| Formula | Space group | Theory | Remark | top zone-centre optical mode [cm-1] |
|---|---|---|---|---|
| RbLiWO4 | I-4 | DFT-PBEsol | without LO-TO splitting | 945 |
| CrPd8 | I4/mmm | DFT-PBEsol | not the ground state; without LO-TO splitting | 213 |
| Cd3SSeTe | Cc | DFT-PBEsol | without LO-TO splitting | 263 |
| La2AsSb | P4/mmm | PET-OMat-S (machine-learned potential) | without LO-TO splitting | 145 |